Computed values

Q: What does r2SCAN+rVV10 give for the reaction O-SiMe3* + AlCl3 → O-AlCl2* + SiMe3Cl (inhibitor's displacement; following O-H* + SiMe3(NMe2) → O-SiMe3* + HNMe2; the grafted Si is bonded to one O of the surface) on hydroxylated (101) surface of α-cristobalite SiO2, 4.9 OH nm⁻², all single silanols (periodic surface cell, 1.63 nm²)?
A: The zero-point correction to the adsorption energy before reaction is 0.03 eV.

Task: estimate the r2SCAN with semicore states result for an O atom (bonded to 2 In and 1 Ga at 1.91 to 2.14 Å) in amorphous InGaZnO4 of low density (4.75 g/cm³) (defect-free, quenched sample 2) (remark: such values missed their lab check; a learned potential made the glass).
Answer: quadrupole coupling C_Q of ¹⁷O 4.20 MHz

Q: What does RPBE on r2SCAN geometries give for one impact of a neutral 50 eV Ar atom on dimerized Si(100) (2×1) with a single F chemisorbed on every dimer atom (incident along the normal, on a line that passes 1.31 Å from Si 2.5 Å below the top and 0.63 Å from Si 3.9 Å below the top, slab at 0 K) (remark: not checked against measurements; one trajectory, not a mean)?
A: The lasting energy change (of the relaxed slab holding the Ar and whatever left it, at rest, over the untouched slab and the free projectile) is 5.74 eV.

Q: What does r2SCAN+rVV10//rev-vdW-DF2 give for the reaction Ru(CH2CHCHCH2)(PhEt)* → Ru(CH2CHCHCH)(PhEt)* + H* on Ru(10-11) (PhEt: ethylbenzene) (remark: this method puts whole depositions too far uphill)?
A: The reaction energy (each species adsorbed separately) is -0.11 eV.

Q: What does rev-vdW-DF2 give for the dissociation step c-CH(O)CHCHCHCH(ad) → c-C5H5(ad) + O(ad) on iridium (211) (remark: this method missed its lab check)?
A: The activation barrier from the adsorbed reactant is 1.15 eV.

Task: estimate the RPBE//r2SCAN+rVV10 result for the reaction F* + H* → HF(g) (recombinative desorption) at the two atoms of one dimer (Ge-F and Ge-H) on otherwise clean Si(001)-2×1 (2.36 nm² cell) (remark: r2SCAN+rVV10 missed its lab check on barriers).
Answer: activation barrier 1.57 eV and reverse barrier (from the adsorbed products) 0.53 eV

Task: estimate the r2SCAN on r2SCAN+rVV10 geometries result for a surface Ti atom (bonded to 5 N, and to O of the adsorbate; 0.2 Å above the adsorbate-free surface's top heavy atom) beside intact adsorbed OH on pristine TiN(100) (surface coverage 0.86 nm⁻²).
Answer: Bader charge of Ti (ground state) 2.03 e and Bader charge of Ti (with the core hole, counting its charge) 1.66 e

Q: What does r2SCAN+rVV10 give for wurtzite-structure GaN (monodomain (0001) layer at a biaxial strain of +2%) (remark: not checked against measurements)?
A: The piezoelectric constant d33,f of a clamped film (along its normal) is 2.81 pm/V.

Q: What does transition-state theory on rev-vdW-DF2//r2SCAN+rVV10 give for 2,2,6,6-tetramethyl-3,5-heptanedione (enol) adsorbed on clean Mo(110) (lateral cell area 1.54 nm², under 10 Pa of gas) (remark: this method missed its lab check on desorption)?
A: The log10 of the equilibrium fractional coverage by the intact molecule, ignoring reactions (250 °C) is 0.0.

Q: What does RPBE//r2SCAN+rVV10 give for the etch step CF3I(g) → CF3 (on 1 O and 1 Zr) + I (on 2 Zr) (CF3I breaking its C-I bond) on bare monoclinic ZrO2(-111) (1.33 nm² cell) (remark: not checked against measurements)?
A: The activation barrier (from the adsorbed state) is 2.02 eV, the transition-state energy (relative to the separated reactants) is 2.32 eV, the reverse barrier is 3.70 eV and the overall barrier (largest rise from any state to a later one) is 2.32 eV.

Task: estimate the optB88-vdW//rev-vdW-DF2 result for the reaction CH2CCHC* → CH2CCC* + H* on Co/Si-terminated CoSi(100) (remark: not checked against measurements).
Answer: reaction energy (each species adsorbed separately) 0.70 eV

Task: estimate the transition-state theory on r2SCAN+rVV10 result for the reaction Ru(tmm)(CO)3 → Ru(tmm)(CO)2* + CO (Ru(tmm)(CO)3 = tricarbonyl(trimethylenemethane)ruthenium) at a full inhibitor layer of hexafluoroacetylacetone (enol) (bound by Hhfac + NH2* → C5HO2F6* + NH3; 1.7 per nm²) on a-Si3N4 slab terminated by NH2 (4.3 nm⁻²) and NH (4.3 nm⁻²) (lateral cell area 1.16 nm², under 10 Pa of gas) (remark: not checked against measurements; an unconfirmed saddle; its edge-sharing tetrahedra may be unusually reactive; one patch of a glass that a learned potential made; the slab has a lower form; with estimated vibrations).
Answer: log10 of the net rate per site in s⁻¹, ignoring competing reactions (150 °C) -24.1, log10 of the net rate per site in s⁻¹, ignoring competing reactions (250 °C) -19.5 and log10 of the net rate per site in s⁻¹, ignoring competing reactions (350 °C) -16.4

Task: estimate the r2SCAN+rVV10 result for an N atom (in C6H17HfN2O; bonded to 2 C and Hf, and to Hf of the surface) of the adsorbed product of the step O-Hf(NEtMe)3* + H2O → O-Hf(NEtMe)2(OH)* + HNEtMe (earlier: Hf(NEtMe)4 binds at O-H and loses NEtMe as HNEtMe) on hydroxylated monoclinic HfO2(-111), with 2.3 terminal OH and 2.3 bridging OH per nm² (coverage 0.76 per nm²) (remark: the product may have lower forms).
Answer: bond length N-C 1.48 Å, bond length N-Hf 2.16 Å, bond length N-Hf (to the surface) 2.40 Å and height above the adsorbate-free surface's top heavy atom 0.7 Å